Calculated properties

D022 InPd₃, under 7.5 GPa by vdW-DF2 => density of states N(E) averaged over approximately EF ± 0.2 eV 0.401 states/eV per atom, ⟨vF⟩ 6.556 10⁵ m/s
N₂ScZr in No. 123, under uniaxial strain of -1% in the [110] direction by HISS => density of states N(E) averaged over approximately EF ± 0.2 eV 0.174 states/eV per atom, ⟨vF⟩ 10.97 10⁵ m/s, energy relative to the unstrained structure 1.706 meV atom⁻¹, σ_uniaxial (tensile > 0) -5.109 GPa
LaAg2SnGe in I4mm by DFT-LDA => density of states N(E) averaged over approximately EF ± 0.2 eV 0.239 states/eV per atom
Mo₄TaV₃ in No. 47 by GGA-PBEsol => density of states N(E) averaged over approximately EF ± 0.2 eV 0.708 states/eV per atom, G_Hill 78.48 GPa, Young's modulus (Voigt–Reuss–Hill average) 212.5 GPa, Poisson's ratio (Voigt–Reuss–Hill average) 0.354, polycrystalline longitudinal sound velocity 5.839 km s⁻¹, vt (polycrystal) 2.776 km s⁻¹
HfP₂V₃ in No. 107, -0.75% (110) biaxial strain by GGA-PBEsol => density of states N(E) averaged over approximately EF ± 0.2 eV 0.784 states/eV per atom, energy relative to the unstrained structure 2.332 meV atom⁻¹, mean in-plane stress (negative in compression) -3.722 GPa
TaMoCN in R3m, on the lattice of TaNbCN by LDA (VWN) => density of states N(E) averaged over approximately EF ± 0.2 eV 0.382 states/eV per atom, ⟨vF⟩ 5.336 10⁵ m/s
HfAgGa2 in P4/mmm by rSCAN => density of states N(E) averaged over approximately EF ± 0.2 eV 0.301 states/eV per atom, ⟨vF⟩ 7.597 10⁵ m/s
Zn2SeTe in P4/mmm by WC => density of states N(E) averaged over approximately EF ± 0.2 eV 0.428 states/eV per atom, ⟨vF⟩ 5.295 10⁵ m/s
In₄NSb₃ in No. 8 by optB88-vdW => density of states N(E) averaged over approximately EF ± 0.2 eV 0.199 states/eV per atom
BaLaPt4 in F-43m by GGA-PBEsol => density of states N(E) averaged over approximately EF ± 0.2 eV 0.663 states/eV per atom, G_Hill 54.55 GPa, Young's modulus (Voigt–Reuss–Hill average) 145.4 GPa, c11 205.1 GPa, c12 114.4 GPa, c44 61.73 GPa
ZnMn4S2Te3 in R3m by GGA-PBEsol => density of states N(E) averaged over approximately EF ± 0.2 eV 0.475 states/eV per atom, near-EF spin polarization -45.94 %, maximum local spin moment 4.300 μ_B
CaY3Pt4Zn2 in C2 by r²SCAN => density of states N(E) averaged over approximately EF ± 0.2 eV 0.533 states/eV per atom
SnPbGe2 in Pmc21 by GGA-PBEsol => density of states N(E) averaged over approximately EF ± 0.2 eV 0.101 states/eV per atom, G_Hill 24.87 GPa, Young's modulus (Voigt–Reuss–Hill average) 63.43 GPa, Poisson's ratio (Voigt–Reuss–Hill average) 0.275, polycrystalline longitudinal sound velocity 3.506 km s⁻¹, vt (polycrystal) 1.953 km s⁻¹
Hf3VP4 in P3m1 by GGA-PBEsol => density of states N(E) averaged over approximately EF ± 0.2 eV 0.569 states/eV per atom, near-EF spin polarization 15.48 %, G_Hill 86.87 GPa, Young's modulus (Voigt–Reuss–Hill average) 219.5 GPa, c11 222.7 GPa, c12 109.3 GPa
BCNb₂ in No. 38 by WC => density of states N(E) averaged over approximately EF ± 0.2 eV 0.384 states/eV per atom, ⟨vF⟩ 6.145 10⁵ m/s
MoSi2-type PdTi₂ in No. 139 by GGA-PBEsol => density of states N(E) averaged over approximately EF ± 0.2 eV 0.618 states/eV per atom, ⟨vF⟩ 4.148 10⁵ m/s
copper germanium telluride (Cu₂GeTe₃) in No. 44, under uniaxial strain of -1.5% in the [001] direction by r²SCAN => density of states N(E) averaged over approximately EF ± 0.2 eV 0.162 states/eV per atom, energy relative to the unstrained structure 0.789 meV atom⁻¹, σ_uniaxial (tensile > 0) -0.589 GPa
Al₂Co₂Si in No. 164, under uniaxial strain of +1% in the [0001] direction by GGA-PBEsol => density of states N(E) averaged over approximately EF ± 0.2 eV 0.608 states/eV per atom, energy relative to the unstrained structure 0.995 meV atom⁻¹, σ_uniaxial (tensile > 0) 2.599 GPa
SbSe₂Y₃ in No. 71, fixed Y₃SbTe₂ cell by BEEF-vdW => density of states N(E) averaged over approximately EF ± 0.2 eV 0.558 states/eV per atom
Zr2S in P63/mmc, +1.5% uniaxial strain along [0001], other dimensions held by r²SCAN+SOC => density of states N(E) averaged over approximately EF ± 0.2 eV 0.426 states/eV per atom, energy relative to the unstrained structure 3.813 meV atom⁻¹, σ_uniaxial (tensile > 0) 3.844 GPa
copper thiophosphate (Cu₃PS₄) in No. 215, fixed Cu₃PSe₄ cell by rSCAN => density of states N(E) averaged over approximately EF ± 0.2 eV 0.184 states/eV per atom
Sc2TiB6 in P6/mmm by r²SCAN => density of states N(E) averaged over approximately EF ± 0.2 eV 0.258 states/eV per atom
Al₂NiPt in No. 119 by HSE => density of states N(E) averaged over approximately EF ± 0.2 eV 0.183 states/eV per atom, ⟨vF⟩ 9.911 10⁵ m/s
dititanium nitride (Ti₂N) in No. 166 by OFR2 => density of states N(E) averaged over approximately EF ± 0.2 eV 0.816 states/eV per atom, ⟨vF⟩ 3.018 10⁵ m/s